Calculated properties

Formula; Case; Method; Remark; (+2/+1) CTL referenced to the VBM of β-Ga₂O₃ [eV]; Transition level below conduction band of β-Ga2O3 (+2/+1) [eV]; Fermi level above the amorphous Al₂O₃ VBM at which charge states +2 and +1 have equal formation energy [eV]; Trap depth below the conduction band of amorphous Al₂O₃, +2/+1 transition [eV]
an O vacancy near the interface of amorphous Al2O3 on β-Ga2O3(-201); 0.7 Å into the amorphous Al2O3 from interface 2, at a site bonded to 2 Al + 2 Ga; HSE06; "one site in one model; a metastable level; a lower structure may be missing; this method missed its lab check"; 3.85; 0.34; 3.14; 2.30